Computed values

Compound	Space group	Theory	Result
CsPuP2S7	#14	r²SCAN+rVV10	K/μ 1.93; compressional wave velocity 3.23 km/s; transverse acoustic velocity 1.79 km/s; v_m 1.99 km/s; characteristic Debye temperature Θ 200 K; minimum lattice contribution to the thermal conductivity 0.43 W m-1 K-1
TlBa2BiS5	#36	r²SCAN+rVV10	enthalpy of formation -1.36 eV atom⁻¹